Calculated properties

Calculations on a substitutional gallium impurity at the silicon site in 4H-SiC (4H, hexagonal silicon site, -1 charge state, defect density 1e20 cm⁻³, electron-phonon scattering neglected) with HSE06 (partly with r2SCAN force constants) + T-matrix and Boltzmann transport (remark: the same calculation in r2SCAN missed its lab check on dopants that give free carriers; the defect's scattering is probably a little low; from a small supercell, whose images affect the defect strongly) yield an avg. phonon-defect relaxation rate 1/τ_def (f = 2 THz) of 0.21 ns⁻¹, an avg. phonon-defect relaxation rate 1/τ_def (f = 3 THz) of 1.6 ns⁻¹, an avg. phonon-defect relaxation rate 1/τ_def (f = 4 THz) of 9.5 ns⁻¹, an avg. phonon-defect relaxation rate 1/τ_def (f = 6 THz) of 310 ns⁻¹, an avg. phonon-defect relaxation rate 1/τ_def (f = 8 THz) of 85 ns⁻¹ and an avg. phonon-defect relaxation rate 1/τ_def (f = 12 THz) of 70 ns⁻¹.